Sc2Ba2Sb2P (space group No. 139), neutral antisite P on the Sb sublattice, 35-atom cell, from the pure elements | PET-OMat-S (machine-learned potential) | defect formation energy: 0.29 eV
zirconium tantalum carbide (ZrTa3C4) (space group No. 139), neutral Ta vacancy defect (site 1 of 2), 40-atom cell, from the pure elements | WC (remark: doubtful: it includes the strain energy of another functional's geometry) | defect formation energy: 5.37 eV
TiNb2Ru4Al (space group R-3m), neutral Ru-on-Al antisite, 32-atom cell, from the pure elements | MS0 (remark: doubtful: it includes the strain energy of another functional's geometry) | defect formation energy: 2.81 eV
barium iridium aluminum oxide (BaIrAlO6) (space group No. 149), neutral Ar interstitial, 54-atom cell, from the pure elements | DFT-PBEsol | defect formation energy: 1.90 eV
Al5In2P4Sb3 (space group No. 8), neutral antisite P on the Sb sublattice (next to 3 Al and 1 In), 70-atom cell, from the pure elements | DFT (LDA) (remark: doubtful: it includes the strain energy of another functional's geometry) | defect formation energy: -0.50 eV
calcium cobalt boride (CaCo3B2) (space group No. 191), neutral B vacancy defect, 36-atom cell, from the pure elements | r²SCAN+rVV10 | defect formation energy: 2.30 eV
lanthanum palladium sulfide (LaPd3S4) (space group No. 223), neutral antisite S on the Pd sublattice, 32-atom cell, from the pure elements | DFT-PBEsol | defect formation energy: 1.45 eV
CrSnO2 (space group P63/mmc), neutral Cr interstitial, 32-atom cell, from the pure elements | DFT-PBEsol | defect formation energy: 3.24 eV
FeAl5 (space group P21/m), neutral Al vacancy (site 3 of 4), 36-atom cell, Fe-rich | AM05 (remark: doubtful: it includes the strain energy of another functional's geometry) | defect formation energy: 1.29 eV
Pb7S5Se2 (space group No. 2), neutral Pb vacancy defect (site 2 of 4), 28-atom cell, from the pure elements | DFT-r2SCAN (remark: doubtful) | defect formation energy: 2.42 eV
tungsten titanium molybdenum sulfide (WTiMo2S8) (space group No. 25), neutral Mo vacancy defect (site 1 of 2), 24-atom cell, from the pure elements | vdW-DF-cx (remark: doubtful: it includes the strain energy of another functional's geometry) | defect formation energy: 6.65 eV
VAu6Cu intermetallic (space group No. 47), neutral Au vacancy defect (site 2 of 4), 32-atom cell, from the pure elements | N12 (remark: doubtful: it includes the strain energy of another functional's geometry) | defect formation energy: 0.93 eV
In2AsBi (space group No. 115), neutral In vacancy defect, 32-atom cell, from the pure elements | vdW-DF-C09 (remark: doubtful: it includes the strain energy of another functional's geometry) | defect formation energy: 1.41 eV
B2NP (space group No. 160), neutral B vacancy defect (site 1 of 4), 32-atom cell, from the pure elements | DFT-r2SCAN | defect formation energy: 2.73 eV
Cd4Mg2SeTe5 (space group No. 25), neutral Te vacancy defect (site 4 of 5), 24-atom cell, from the pure elements | PBEsol+D3(BJ) (remark: doubtful: it includes the strain energy of another functional's geometry) | defect formation energy: 3.06 eV
Sb3Te2S (space group No. 164), neutral Te vacancy defect (site 1 of 2), 48-atom cell, from the pure elements | r²SCAN+D4 (remark: doubtful) | defect formation energy: 1.49 eV